OH-terminated m-HfO2(-111) (terminal OH: 2.3 nm⁻², bridging OH: 2.3 nm⁻²), Cl atom (in Cl4Ta; bonded to Ta, and to Hf of the surface; Cl-Ta 2.49 Å, Cl-surface Hf 2.59 Å) of the adsorbed product of the step O-H* + TaCl5 → O-TaCl4* + HCl, coverage 0.76 per nm²; r²SCAN ΔSCF on r²SCAN+rVV10 geometries (remark: not checked against measurements; the product may have lower forms); ΔBE(Cl 2p3/2) relative to the site-averaged value for Cl bonded to Ta in gas-phase TaCl5: -1.86 eV; initial-state part of the Cl 2p3/2 shift (relative to Cl bonded to Ta in gaseous TaCl5, the mean over its unlike such atoms): -0.84 eV; final-state (screening) part of the Cl 2p3/2 shift (relative to Cl bonded to Ta in gaseous TaCl5, the mean over its unlike such atoms): -1.02 eV